DFT results

DFT-r2SCAN predicts that ScTiIr [Pnma, #62] has a magnetization M of 0.00 μB per atom. DFT-r2SCAN gives La2PtAl6Ge4 [R-3m, #166] a ħω_p (intraband, unscreened) of 3.56 eV, a minimum Drude plasma frequency over polarization directions of 2.09 eV, a lowest plasmon energy ħω_pl of 14.93 eV, a solar absorptance of an opaque sample of 51 %, a daylight transmittance of a 10 nm film of 26 % and a width of the hyperbolic region of 0.11 eV. DFT-r2SCAN predicts that BaAg2Ge2 [I4/mmm, #139] has an ε1 at 633 nm of 3.1 and an Im(ε) at 633 nm of 11. r2SCAN+U gives CrTiO4 [P2/c] a Cr–O nearest-neighbor distance of 1.85 angstrom and a Ti–O nearest-neighbor distance of 1.89 angstrom. r2SCAN+rVV10 gives Ho3NTe3 [P21/c, #14] a principal EFG component Vzz at the N site of 0.88 ×10²¹ V/m², an EFG asymmetry (N) of 0.30, a magnitude of CQ(N) of 0.436 MHz and a highest nuclear quadrupole resonance frequency of nitrogen of 0.360 MHz. DFT-r2SCAN predicts that La2AgSi2 [P4/mbm, #127] has a D(EF) of 0.60 per eV per atom. DFT-r2SCAN predicts that Mg3Au4In [P4/mmm, #123] has an enthalpy of formation of -0.52 eV per atom. DFT-r2SCAN gives Zr5NbC6 [C2/m, #12] a mean imaginary part of the interband dielectric function from 800 to 2500 nm of 10. DFT-r2SCAN predicts that Ta2CrAl3 [R-3m, #166] has a Ta-5d N(EF) per eV per Ta atom of 0.70, a Cr-3d N(EF) per eV per Cr atom of 1.01 and an Al-3p N(EF) per eV per Al atom of 0.11. DFT-r2SCAN predicts that KCd4P3 [R-3m, #166] has an average Bader charge of K of 0.79 e, an average Bader charge of Cd of 0.59 e and an average Bader charge of P of -1.05 e. DFT-r2SCAN predicts that CeVOTe2 [C2/m, #12] has an elastic shear modulus of 34.0 GPa, an elastic modulus of 86.7 GPa, a Poisson's ratio of 0.27, a mass density of 6.79 g/cm³, a bulk modulus B of 61.5 GPa and an elastic anisotropy (universal index) of 0.84. DFT-r2SCAN gives Ru3Rh [P-6m2, #187] a plasma energy of 7.59 eV, an RMS Fermi velocity of 6.12 ×10⁵ m/s, a ρλ of 5.49 ×10⁻¹⁶ Ω m², a minimum unscreened plasma frequency of 6.33 eV, a ħω_p (max) of 8.15 eV and a ρλ along the most favorable axis of 4.79 ×10⁻¹⁶ Ω m². DFT-r2SCAN predicts that Ba4SnBi [I41/amd, #141] has a saturation magnetic polarisation Js of 0.038 T and a spin polarization at EF of 48 %. DFT-r2SCAN predicts that Ni3Au4 [I4/mmm, #139] has a magnetization M of 0.17 μB per atom. DFT-r2SCAN predicts that Sr2PdPt4Sb3 [P-4m2, #115] has a dip position in the reflection spectrum of 720 nm and a reflectivity at the dip of 45 %. r2SCAN+rVV10 gives RbTeSe [C2, #5] a calculated Eg (direct) of 0.87 eV and a calculated band-gap energy (incl. SOC) of 0.78 eV.